{"formula": "Cr1 Cu3", "sg": "Pm-3m", "case": "with the lattice vectors of CrIr3", "xc": "DFT-PBEsol", "near-Fermi-level density of states (DOS, window half-width ≈ 0.2 eV) [states/eV per atom]": 0.550, "average Fermi velocity [10⁵ m/s]": 4.517, "near-EF spin polarization [%]": -3.05, "maximum local spin moment [Bohr magnetons]": 3.474}
{"formula": "Fe7 Mn1", "sg": "I4/mmm", "case": "+5.4% shear deformation between [100] and [001]", "xc": "BEEF-vdW", "near-Fermi-level density of states (DOS, window half-width ≈ 0.2 eV) [states/eV per atom]": 0.864, "near-EF spin polarization [%]": 37.22, "maximum local spin moment [Bohr magnetons]": 2.319}
{"formula": "N3 Ti2 Y1", "sg": "I4/mmm", "xc": "DFT-r2SCAN", "remark": "doubtful: the average over energy may be far from the value at the Fermi level itself, and can even change the other way", "near-Fermi-level density of states (DOS, window half-width ≈ 0.2 eV) [states/eV per atom]": 0.402}
{"formula": "YbAu3B2", "sg": "P6/mmm", "case": "on the lattice of YbRh3B2", "xc": "SG4", "near-Fermi-level density of states (DOS, window half-width ≈ 0.2 eV) [states/eV per atom]": 0.370}
{"formula": "neodymium copper oxide", "sg": "I4/mmm", "xc": "DFT-HSE06", "remark": "doubtful: the run may have ended in a false, metastable or unconverged electronic or spin state", "near-Fermi-level density of states (DOS, window half-width ≈ 0.2 eV) [states/eV per atom]": 0.691, "near-EF spin polarization [%]": 91.44}
{"formula": "Rh4Co5Ni", "sg": "P-6m2", "case": "+3% uniaxial strain along [11-20]", "xc": "DFT-r2SCAN", "near-Fermi-level density of states (DOS, window half-width ≈ 0.2 eV) [states/eV per atom]": 0.980, "near-EF spin polarization [%]": -23.40, "maximum local spin moment [Bohr magnetons]": 2.041}
{"formula": "Te6 W1 Zr2", "sg": "C2/m", "xc": "DFT-HSE06", "near-Fermi-level density of states (DOS, window half-width ≈ 0.2 eV) [states/eV per atom]": 0.487}
{"formula": "Cu4 Ni1 Pt2", "sg": "R3m", "xc": "DFT-PBEsol", "near-Fermi-level density of states (DOS, window half-width ≈ 0.2 eV) [states/eV per atom]": 0.766, "near-EF spin polarization [%]": -38.39, "maximum local spin moment [Bohr magnetons]": 0.587}